formula  space group  system  theory  remark  EA [eV]  experiment
ZnHfO3  R3c  (11-20) surface, 7.9 Å film  DFT (PBEsol)  -  3.55  -
ZrO2  P42/nmc  (100) surface, 3.6 Å film  DFT (PBE)  -  2.74  ZrO2 (phase not stated): electron affinity = 2.07 eV
BiInSe3  R3m, No. 160  freestanding sheet, 1 layer thick  revPBE+D3(BJ)  doubtful  4.38  -
B1 YN  -  (001)-oriented surface, t_film = 12.1 Å  RPBE  -  2.78  -
ordered PtS1.5Te0.5  -  freestanding sheet  HSEsol  doubtful  4.77  -
Sn2CGe  R3m  (11-20) surface, 3.9 Å film  DFT (LDA)  -  4.17  -
ordered WSe1.5S0.5  Cm, No. 8  freestanding sheet, 2-layer-thick film  vdW-DF  doubtful  3.92  -
Li2ReCl6  -  neutral rhenium on the lithium site in a sheet, 36 atoms per supercell  DFT (PBE)  -  5.15  -
PbCl2-type ThS2  Pnma, No. 62  (001)-oriented surface, t_film = 12.8 Å  r2SCAN+D3(BJ)  -  3.43  -
K2PtCl6-type Rb2TiCl6  -  (111)-oriented surface, t_film = 5.7 Å  DFT (LDA)  -  4.75  -
InAl2GaSe6  Cm, No. 8  freestanding sheet, 2-layer-thick film  PBE+D3(BJ)  doubtful  5.35  -
SnZnSe2  R3m, No. 160  freestanding sheet, 1 layer thick  revPBE+D3(BJ)  doubtful  3.82  -
CuPt-ordered GaP0.5As0.5  -  (11-20)-oriented surface, t_film = 6.0 Å  DFT (PBE)  -  4.78  -
PbCdSSe  P3m1  (11-20) surface, 8.1 Å film  DFT (PBE)  -  3.96  -
AgBiS  Pnma, No. 62  (010)-oriented surface, t_film = 4.4 Å  hybrid DFT (HSE06)  -  4.56  -
WTiO4  Imm2, No. 44  (100)-oriented surface, t_film = 8.0 Å  DFT (PBEsol)  -  3.32  -
AlNbO4  P21, No. 4  (100)-oriented surface, t_film = 14.6 Å  DFT (PBEsol)  -  4.95  -
PdSeS  P21/c, No. 14  (010)-oriented surface, t_film = 5.8 Å  DFT (PBEsol)  -  4.68  -
Pd2TeSeS2  -  freestanding sheet  DFT (PBE)  doubtful  4.05  -
BN  Fmm2, No. 42  freestanding sheet, 3-layer-thick film  rev-vdW-DF2  -  2.08  BN (cubic, F-43m): electron affinity = -0.3 eV
Th2CeO6  Immm, No. 71  (001)-oriented surface, t_film = 11.7 Å  DFT (r2SCAN)  -  2.67  -
wurtzite MgO  P63mc  (10-10) surface, 5.7 Å film  DFT (PBEsol)  -  2.64  MgO (Fm-3m): electron affinity = 1 eV
Cu2O  Pn-3m, No. 224  (111)-oriented surface, t_film = 7.3 Å  DFT (PBEsol)  -  4.31  Cu2O (cuprite, Pn-3m): electron affinity = 3.1 eV (300 K, approximate value)
Bi2OSe2  P4/nmm, No. 129  (100)-oriented surface, t_film = 4.0 Å  DFT (PBE)  -  4.54  -
GaAlAsSb  R3m, No. 160  (11-20)-oriented surface, t_film = 4.2 Å  DFT (LDA)  -  3.80  -
MgCd3S2Se2  Cm, No. 8  (010)-oriented surface, t_film = 8.4 Å  DFT (PBEsol)  -  4.18  -
BeZn2S2Te  Imm2  (010) surface, 3.9 Å film  HSE06@PBE  -  2.44  -
Sn2Pt2S7Se  Cm  sheet, 2 layers  LAK  doubtful  5.00  -
TiSnS4  Imma, No. 74  (110)-oriented surface, t_film = 10.2 Å  DFT (PBE)  -  5.41  -
ordered In0.8Al0.2Sb  Imm2, No. 44  (100)-oriented surface, t_film = 4.6 Å  DFT (PBE)  -  3.46  -
GeCrTe3  R-3  sheet, 1 layer  DFT (LDA)  -  4.87  -
ZnSnN2  R3m, No. 160  (11-20)-oriented surface, t_film = 6.8 Å  DFT (LDA)  -  5.13  -